Relaxed structures from a DFT study of MoCl5 adsorbed on bare β-Ga2O3(010)

They can include metastable forms and reference structures, such as a clean host or a free molecule. Learned potentials proposed many of the starting structures, and made any amorphous part.

A slab (Cl5Ga48MoO72, net moment 1 μB), relaxed in r2SCAN+rVV10 with the first 40 atoms held:
126
Lattice="11.595 0 0 -2.9132 11.8541 0 0 0 29" pbc="T T F"
O 1.456 0.069 5.014
O 7.253 0.069 5.014
O 1.499 3.641 5.036
O 7.296 3.641 5.036
O 4.134 3.983 5
O 9.931 3.983 5
O -1.263 7.878 5.001
O 4.535 7.878 5.001
O 1.372 8.219 5.035
O 7.17 8.219 5.035
O 1.415 11.791 5.014
O 7.213 11.791 5.014
Ga 1.415 1.8 5.404
Ga 7.213 1.8 5.404
Ga -0.049 4.481 5.366
Ga 5.748 4.481 5.366
Ga 2.92 7.38 5.366
Ga 8.718 7.38 5.366
Ga 1.456 10.06 5.404
Ga 7.253 10.06 5.404
Ga 4.34 0.983 6.488
Ga 10.137 0.983 6.488
Ga 3.006 4.064 6.47
Ga 8.803 4.064 6.47
Ga -0.135 7.796 6.471
Ga 5.663 7.796 6.471
Ga -1.469 10.877 6.488
Ga 4.329 10.877 6.488
O 0.099 5.854 6.574
O 5.896 5.854 6.574
O 2.772 6.006 6.574
O 8.57 6.006 6.574
O 0.068 2.008 6.723
O 5.866 2.008 6.723
O 2.818 2.07 6.684
O 8.616 2.07 6.684
O 0.053 9.79 6.684
O 5.85 9.79 6.684
O 2.803 9.852 6.723
O 8.6 9.852 6.723
O 9.988 4.077 8.04
O -1.318 7.779 8.038
O 4.482 7.764 8.046
O 1.49 0.001 8.109
O 4.286 0.046 8.129
O 10.094 0.019 8.113
O 1.57 3.871 8.149
O 7.358 3.881 8.116
O 4.197 4.063 8.075
O 1.316 7.985 8.115
O 7.116 7.976 8.116
O 4.361 11.848 8.105
Ga 1.323 1.902 8.213
Ga 0.012 4.907 8.182
Ga 5.817 4.929 8.2
Ga 2.859 6.932 8.189
Ga 8.659 6.934 8.186
Ga 1.554 9.987 8.232
Ga 7.099 1.897 8.255
Ga 7.352 9.968 8.264
Ga 8.804 4.017 9.527
Ga -0.133 7.834 9.505
Ga 5.686 7.854 9.517
O 8.54 2.076 9.648
Ga 3.042 4.01 9.57
O 0.111 9.792 9.634
O 5.921 9.791 9.608
Ga 4.388 10.826 9.629
Ga -1.422 10.852 9.643
Ga 4.302 1.048 9.685
Ga 10.039 0.989 9.662
O 0.043 1.922 9.663
O 5.904 1.922 9.745
O 2.722 2.082 9.71
O 0.103 5.928 9.683
O 2.833 5.908 9.706
O 5.809 5.924 9.726
O 8.622 5.915 9.685
O 2.777 9.953 9.708
O 8.566 9.995 9.75
O 10.073 3.978 11.018
O -1.336 7.864 11.023
O 4.464 7.97 11.023
O 7.274 3.885 11.141
O 1.437 8.03 11.089
O 7.26 8.005 11.123
O 1.555 0.049 11.211
Ga 1.113 1.884 11.165
O 4.151 3.974 11.213
Ga 2.952 6.975 11.235
Ga 1.593 9.941 11.225
O 1.277 11.813 11.166
O 4.519 11.846 11.186
O 10.123 0.039 11.276
Ga 7.065 1.927 11.344
O 1.465 3.789 11.296
Ga 5.758 4.943 11.337
Ga -0.031 4.998 11.29
Ga 8.725 6.869 11.293
Ga 7.567 9.951 11.425
Ga 5.799 7.73 12.339
Ga -0.014 7.762 12.347
Ga 8.767 4.123 12.378
Ga 2.853 4.395 12.481
O 8.632 2.313 12.615
O 5.952 9.531 12.677
O 0.172 9.575 12.653
Ga -1.246 10.741 12.676
Ga 4.615 10.747 12.678
Ga 4.94 0.36 12.809
Ga 9.988 1.118 12.76
O 5.87 1.843 12.764
O 8.724 5.853 12.78
O 0.088 6.036 12.758
O 5.8 6.017 12.785
O 2.897 6.122 12.808
O 8.746 10.031 12.845
O 0.117 1.833 12.867
O 2.808 10.478 12.855
O 2.255 3.252 13.86
Cl 3.052 0.282 14.133
Cl 8.698 0.02 14.359
Mo 0.848 2.597 14.676
Cl -0.963 3.945 14.705
Cl 0.193 0.571 15.528
Cl 1.433 3.266 16.781

A slab (Cl5Ga48MoO72, net moment 1 μB), relaxed in r2SCAN+rVV10 with the first 40 atoms held:
126
Lattice="11.595 0 0 -2.9132 11.8541 0 0 0 29" pbc="T T F"
O 1.456 0.069 5.014
O 7.253 0.069 5.014
O 1.499 3.641 5.036
O 7.296 3.641 5.036
O 4.134 3.983 5
O 9.931 3.983 5
O -1.263 7.878 5.001
O 4.535 7.878 5.001
O 1.372 8.219 5.035
O 7.17 8.219 5.035
O 1.415 11.791 5.014
O 7.213 11.791 5.014
Ga 1.415 1.8 5.404
Ga 7.213 1.8 5.404
Ga -0.049 4.481 5.366
Ga 5.748 4.481 5.366
Ga 2.92 7.38 5.366
Ga 8.718 7.38 5.366
Ga 1.456 10.06 5.404
Ga 7.253 10.06 5.404
Ga 4.34 0.983 6.488
Ga 10.137 0.983 6.488
Ga 3.006 4.064 6.47
Ga 8.803 4.064 6.47
Ga -0.135 7.796 6.471
Ga 5.663 7.796 6.471
Ga -1.469 10.877 6.488
Ga 4.329 10.877 6.488
O 0.099 5.854 6.574
O 5.896 5.854 6.574
O 2.772 6.006 6.574
O 8.57 6.006 6.574
O 0.068 2.008 6.723
O 5.866 2.008 6.723
O 2.818 2.07 6.684
O 8.616 2.07 6.684
O 0.053 9.79 6.684
O 5.85 9.79 6.684
O 2.803 9.852 6.723
O 8.6 9.852 6.723
O 4.189 4.081 8.038
O 9.984 4.096 8.046
O 4.478 7.783 8.04
O 4.294 0.005 8.109
O 10.105 0.012 8.105
O 1.555 3.875 8.115
O 7.35 3.884 8.116
O -1.326 7.797 8.075
O 1.301 7.989 8.149
O 7.108 7.979 8.116
O -1.415 11.814 8.129
O 4.372 11.841 8.113
Ga 1.317 1.873 8.232
Ga 0.012 4.928 8.189
Ga 5.807 4.926 8.186
Ga 8.649 6.93 8.2
Ga 2.859 6.953 8.182
Ga 1.548 9.958 8.213
Ga 7.114 1.892 8.265
Ga 7.367 9.963 8.255
Ga 3.004 4.026 9.504
Ga 8.78 4.005 9.516
Ga 5.662 7.843 9.527
Ga 4.292 1.007 9.644
Ga 10.078 1.034 9.629
O 2.76 2.068 9.634
O 8.544 2.068 9.607
Ga -0.171 7.85 9.57
O 5.926 9.784 9.647
O 0.094 1.907 9.708
O 2.768 5.932 9.683
O 5.844 5.945 9.685
O 8.657 5.936 9.726
O 0.038 5.952 9.707
O 0.148 9.778 9.711
O 2.828 9.938 9.663
O 8.562 9.938 9.746
Ga -1.431 10.812 9.686
Ga 4.427 10.87 9.662
O 5.899 1.865 9.75
O 10.002 3.89 11.023
O 4.206 3.997 11.023
O 4.393 7.882 11.019
O 1.434 3.831 11.089
O 7.205 3.854 11.123
O 7.193 7.975 11.141
O 1.594 0.047 11.166
O 9.946 0.014 11.186
Ga 1.277 1.919 11.224
Ga -0.082 4.885 11.235
O -1.279 7.886 11.214
Ga 1.759 9.976 11.166
O 1.316 11.81 11.212
Ga 5.741 4.991 11.293
Ga 2.903 6.861 11.29
Ga 8.708 6.916 11.337
O 1.406 8.071 11.298
Ga 7.402 9.933 11.344
O 4.342 11.82 11.276
Ga 6.897 1.909 11.426
Ga 2.885 4.098 12.347
Ga 8.666 4.129 12.339
Ga 5.699 7.737 12.378
Ga 0.019 7.465 12.482
O 5.835 9.547 12.614
Ga 4.115 1.118 12.678
Ga 9.85 1.113 12.678
O 2.698 2.285 12.653
O 8.513 2.329 12.677
O 5.719 1.827 12.847
O -0.026 5.738 12.809
O 2.783 5.824 12.758
O 8.667 5.843 12.785
O 5.743 6.007 12.78
O 8.597 10.018 12.764
Ga 4.479 10.742 12.76
Ga -2.069 11.501 12.809
O 0.062 1.383 12.855
O 2.757 10.025 12.869
O 0.618 8.607 13.862
Cl -0.183 11.58 14.133
Cl 5.765 11.84 14.36
Cl 3.847 7.91 14.698
Mo 2.031 9.251 14.677
Cl 2.674 11.276 15.536
Cl 1.453 8.566 16.778
